r²SCAN run on Co1 Mn2 Ti3 in P4/mmm, tetragonal finished: quadrupole coupling size (Co) = 24.1 MHz, highest NQR line (Co) = 5.17 MHz
r²SCAN run on Pd1 Sc1 Zn1 in Cmcm, orthorhombic finished: quadrupole coupling size (Zn) = 19.7 MHz, highest NQR line (Zn) = 5.64 MHz